Simulation summary

| formula | symmetry | case | theory | result | measured |
|---|---|---|---|---|---|
| LiMnI₃ | R3̄ | - | r²SCAN+U+rVV10 | density 4.73 g/cm³; energy above competing phases 30 meV/atom | - |
| Fe₂Zn | P3̄m1 | - | DFT-r2SCAN | density 8.12 g/cm³; energy above competing phases 46 meV/atom; cohesive energy 3.56 eV/atom; states at Fermi level 0.52 per eV per atom | - |
| PbY₂Te₄ | P2/m | - | r²SCAN+rVV10 | density 5.99 g/cm³; energy above competing phases 34 meV/atom; cohesive energy 4.41 eV/atom | - |
| CuZn₃ | P3m1 | - | DFT-r2SCAN | density 8.16 g/cm³; energy above competing phases 33 meV/atom; cohesive energy 2.13 eV/atom; states at Fermi level 0.23 per eV per atom | - |
| La₃Si | P4₂/n | - | DFT-PBEsol | density 6.34 g/cm³; energy above competing phases 9 meV/atom; states at Fermi level 1.10 per eV per atom | - |
| MgMnTi₂O₆ | R3 | - | r²SCAN+U | density 4.25 g/cm³; energy above competing phases 3 meV/atom | - |
| PbZr₁₅O₃₂ | P1 | - | DFT-r2SCAN | density 6.07 g/cm³; energy above competing phases 9 meV/atom; cohesive energy 7.29 eV/atom | - |
| Sc₃NiGe₂ | Pnma | - | DFT-r2SCAN | density 5.05 g/cm³; energy above competing phases 18 meV/atom; cohesive energy 4.93 eV/atom; states at Fermi level 0.51 per eV per atom | - |
| Hf5CuSb3 | P63/mcm | - | DFT-r2SCAN | density 12.16 g/cm³; energy above competing phases -22 meV/atom; cohesive energy 5.36 eV/atom; states at Fermi level 0.42 per eV per atom | - |
| LaBiO2Br2 | Cm | no spin | r²SCAN+rVV10 | density 7.06 g/cm³; cohesive energy 4.89 eV/atom | - |
| FeZn2 | I4/mmm | - | DFT-r2SCAN | density 7.92 g/cm³; energy above competing phases 12 meV/atom; cohesive energy 2.54 eV/atom; states at Fermi level 0.38 per eV per atom | - |
| RbZnP | P63/mmc | - | DFT-r2SCAN | density 3.85 g/cm³; energy above competing phases -91 meV/atom; cohesive energy 2.42 eV/atom | - |
| LiCrGeO₄ | P4₃22 | - | r²SCAN+U+rVV10 | density 4.74 g/cm³; energy above competing phases -30 meV/atom | LiCrGeO4 (spinel, Fd-3m): density 4.72 g/cm³ (X-ray density) |
| Ti₃SiN | Cmcm | - | r²SCAN+rVV10 | density 4.77 g/cm³; energy above competing phases -39 meV/atom; cohesive energy 6.20 eV/atom; states at Fermi level 0.46 per eV per atom | - |
| Hg₈Cd₃MoTe₁₂ | P1 | - | r²SCAN+rVV10 | density 7.18 g/cm³; energy above competing phases 107 meV/atom; cohesive energy 2.07 eV/atom; states at Fermi level 0.04 per eV per atom | - |
| BaCaTe4 | I422 | - | r²SCAN+rVV10 | density 5.42 g/cm³; energy above competing phases 77 meV/atom; cohesive energy 3.70 eV/atom | - |
| U₂Rh₃Ge₅ | Cmc2₁ | - | DFT-r2SCAN | density 10.72 g/cm³; energy above competing phases 25 meV/atom; cohesive energy 5.27 eV/atom; states at Fermi level 0.43 per eV per atom | - |
| Ca2Nd2NiMnO8 | P21 | - | DFT-r2SCAN | density 5.88 g/cm³; energy above competing phases 36 meV/atom | - |
| MnIr₃ | P6₃/mmc | - | DFT-r2SCAN | density 18.87 g/cm³; energy above competing phases 53 meV/atom; cohesive energy 6.33 eV/atom; states at Fermi level 0.95 per eV per atom | - |
| ZnRuO₄ | Cmmm | - | DFT-r2SCAN | density 6.04 g/cm³; energy above competing phases 78 meV/atom; cohesive energy 4.28 eV/atom; states at Fermi level 0.14 per eV per atom | - |
| HfRuBi | F4̄3m | - | DFT-r2SCAN | density 12.39 g/cm³; energy above competing phases 298 meV/atom; cohesive energy 5.26 eV/atom; states at Fermi level 1.09 per eV per atom | - |
| CsGdBeTe₃ | Cmcm | - | DFT-r2SCAN | density 5.20 g/cm³; energy above competing phases 22 meV/atom; cohesive energy 3.78 eV/atom | - |
| Ce2(CN2)NCl | Cmmm | - | DFT-r2SCAN | density 5.01 g/cm³; energy above competing phases -10 meV/atom; cohesive energy 6.01 eV/atom | - |
| Ca₇HgMo₈O₃₂ | I4̄ | - | r²SCANh | density 4.73 g/cm³; energy above competing phases 4 meV/atom | - |
| La₂PdGa₃ | Cm | - | DFT-r2SCAN | density 7.30 g/cm³; energy above competing phases 51 meV/atom; cohesive energy 4.22 eV/atom; states at Fermi level 0.75 per eV per atom | - |
| V4O7 | P-1 | - | r²SCAN+U | density 4.69 g/cm³; energy above competing phases -2 meV/atom | - |
| Ti3Ta2C4 | P-3m1 | - | DFT-r2SCAN | density 8.98 g/cm³; energy above competing phases 10 meV/atom; cohesive energy 7.62 eV/atom; states at Fermi level 0.19 per eV per atom | - |
| La₂MoN₃ | Immm | - | DFT-r2SCAN | density 7.26 g/cm³; energy above competing phases 39 meV/atom; cohesive energy 5.91 eV/atom; states at Fermi level 0.45 per eV per atom | - |
| Y₁₀Sn₃Te₃ | P6̄2m | - | DFT-r2SCAN | density 6.05 g/cm³; energy above competing phases 36 meV/atom; cohesive energy 4.60 eV/atom; states at Fermi level 0.54 per eV per atom | - |
| Zn₂GaO₂N | Cmc2₁ | - | r²SCAN+rVV10 | density 5.88 g/cm³; energy above competing phases 18 meV/atom; cohesive energy 4.15 eV/atom | - |
| β-CrPO₄ | - | - | r²SCAN+U+rVV10 | density 3.99 g/cm³; energy above competing phases -46 meV/atom | - |
| Li₂BaBi₂ | P4/nmm | - | r²SCAN+rVV10 | density 6.79 g/cm³; energy above competing phases -22 meV/atom; cohesive energy 2.95 eV/atom; states at Fermi level 0.39 per eV per atom | - |